DFT results

| Formula | Symmetry | System | Method | Remark | Result |
|---|---|---|---|---|---|
| (110)-oriented FePt$_{2}$Au surface | No. 123 | 3.9 Å film | DFT (PBEsol) | - | electron work function 5.4 eV |
| Cd$_{7}$S$_{2}$Se$_{3}$Te$_{2}$ | No. 8 | Cl-for-Te substitution (site 1 of 2), 1 in 6 | HSE06 hybrid DFT | doubtful: it includes the strain energy of another functional's geometry | substitutional energy 0.2 eV |
| Nb$_{12}$MoAl$_{3}$ | No. 47 | neutral Nb vacancy defect (site 1 of 5), 32-atom cell, from the pure elements | r²SCAN+D3(BJ)-ATM | - | formation energy E$_{f}$ 3.4 eV |
| HfZr$_{2}$ | No. 191 | neutral antisite Zr on the Hf sublattice, 36-atom cell, Zr-rich | optB88-vdW | - | formation energy E$_{f}$ 0.0 eV |
| ScAlCl$_{6}$ | No. 146 | neutral antisite Cl on the Al sublattice, 32-atom cell | HSE06 hybrid DFT | - | computed width of the largest electronic gap close to E$_{F}$ 1.699 eV; computed HOMO-LUMO gap 1.574 eV; net μ$_{spin}$ per cell 2 Bohr magnetons; largest local magnetic moment (spin contribution) 0.516 Bohr magnetons |
| CsCdAs | No. 129 | - | PET-OMAD-S (machine-learned potential) | - | incompressibility 20 GPa |
| Co2ZrSi2 | I4/mmm | Mo substituting for Co, 1 in 10 | MACE-MPA-0 (machine-learned potential) | - | substitutional energy 1.8 eV |
| Li$_{4}$Cd$_{4}$TiAg | No. 83 | - | DFT (PBEsol) | - | N(E) within ~0.4 eV of E$_{F}$ 0.567 states/eV per atom |